germanium containing 10^20.63 gallium atoms per cm³ and grown at 900 °C by VASP (PBEsol with hybrid band edges) → log₁₀(p/cm⁻³) 20.63, log₁₀(solubility/cm⁻³) 20.67
GaAs–AlAs alloy (40% AlAs) doped with Mg to 10^18.2 cm⁻³, grown at 500 °C, anion share 0.85 and a hydrogen partial pressure of 10^−1 bar, with a post-growth anneal at 400 °C by our DFT code (r2SCAN) → log₁₀(p/cm⁻³) 18.06, EA − EV 0.0377 eV, log10(compensating charge concentration [cm^-3]) 12.97, solute supersaturation Δμ -0.0817 eV
GaAs–GaP alloy (5% GaP) doped with Zn to 10^16.9 cm⁻³, grown at 700 °C, anion share 0.2 and a hydrogen partial pressure of 10^−2 bar, with a post-growth anneal at 500 °C by HSE (33% exact exchange) defect energies in mass action → log₁₀(p/cm⁻³) 16.88, solute supersaturation Δμ -0.906 eV
WS2 doped to 10^20.6 cm⁻³ with tantalum, grown at 1100 °C in 10^−3.5 bar of hydrogen with the anion chemical potential a fraction 0.8 of the way from the anion-poor to the anion-rich limit, and subsequently annealed at 425 °C by VASP (PBEsol) (remark: hydrogen from H2 or its compound with the anion, whichever gives it the lower chemical potential) → log₁₀(p/cm⁻³) 20.60, log₁₀(solubility/cm⁻³) 20.97, solute supersaturation Δμ -0.303 eV